Calculated properties

r2SCAN+rVV10 run on MgZn4S5 (R3m), (11-20) slab, 5.8 Å slab (remark: doubtful: it includes the strain energy of another functional's geometry) finished: E_surf = 0.69 J m⁻²
BLYP run on PdNiGe2 (P21/m), (010) slab, 7.0 Å slab (remark: doubtful: it includes the strain energy of another functional's geometry) finished: E_surf = 0.73 J m⁻²
PET-OMat-S (machine-learned potential) run on CoCu (C2/m), (100) slab, 4.1 Å slab finished: E_surf = 1.65 J m⁻²
DFT (PBE) run on beta-CuCl, (10-10) slab, 10.0 Å slab finished: E_surf = -0.13 J m⁻²